Simulation summary

Be2CaF7Na [Pna2_1] by r2SCAN0 -> V/N 12 Å³/atom